MS1 predicts that neutral antisite Pt on the Sn sublattice (PtSn) in tetragonal ScRuPtSn (I-4m2) (32-atom simulation cell) has an average DOS within approximately ±0.4 eV of the Fermi level of 0.356 states/eV per atom.
DFT-r2SCAN gives Ni replacing Pt (NiPt) (next to 2 Ga and 10 Pt) in tetragonal Pt8Ga (I4/mmm) (sublattice concentration 1/24) an average DOS within approximately ±0.4 eV of the Fermi level of 0.863 states/eV per atom, a spin polarization P close to the Fermi level of -8.26 % and a largest local magnetic moment (spin contribution) of 1.120 Bohr magnetons.